DFT-PBEsol gives Cd3In2GeO8 (space group Cm) (-1.5% biaxial strain in the (001) plane, other dimensions held) an average in-plane stress (tensile positive) of -4.944 GPa.
DFT-PBEsol predicts that monoclinic GeN4Si2 (space group P2_1/m) (-3% (001) biaxial strain) has an average in-plane stress (tensile positive) of -13.57 GPa.
DFT-PBE predicts that orthorhombic GePt3Si (space group Cmcm) (-3% (001) biaxial strain) has an average in-plane stress (tensile positive) of -5.246 GPa.
DFT-r2SCAN gives W2TeO9 (space group P4/mmm) (+2% biaxial strain in the (001) plane) an average in-plane stress (tensile positive) of 11.94 GPa.